DFT results

ordered W0.375Mo0.625N in Cm, monoclinic, +1% uniaxial strain along [001] by DFT-PBE -> longest distance from Mo to its first shell of neighbours 2.275 Å, mean transverse strain -0.334 %
Mo3ReS7Te in Cm, monoclinic, +2.25% biaxial strain in the (100) plane by PBE+D3(BJ) -> longest distance from Mo to its first shell of neighbours 2.452 Å, strain normal to the (100) plane -1.159 %